First-principles data

Compound  Symmetry  Theory  Mean hole effective mass m_h* [mₑ]
Na₂MgSnS₄  P2/m  r²SCAN, averaged at 300 K  1.17